compound, symmetry, case, method, remark, formation enthalpy [eV]
Al₂TaNbO₈, "C2, No. 5", "neutral point defect Ta_{Al} (site 1 of 2), 24-atom cell, from the pure elements", MACE-MPA-0 (machine-learned potential), doubtful, 1.3
Ti₈CN₄, "R-3m, No. 166", "neutral point defect V_{N} (site 1 of 2), 26-atom cell, from the pure elements", DFT-HSE06, doubtful: it includes the strain energy of another functional's geometry, 4.0
Pt₅Cu₄, "P1, No. 1", "neutral point defect V_{Cu} (site 2 of 4), 36-atom cell, Pt-rich", DFT-r2SCAN, -, 1.0
YScAs₂O₈, "I-4m2, No. 119", "neutral point defect V_{As} (site 2 of 2), 36-atom cell, from the pure elements", DFT-r2SCAN, -, 9.1